DFT results

formula & space group & functional & enthalpy of formation [eV atom⁻¹] \\
\hline
Fe2Al2Si & No. 164 & DFT-HSE06 & 0.25 \\
Mo4Ru3Ni3 & P3m1 & MACE-MPA-0 (machine-learned potential) & 0.19 \\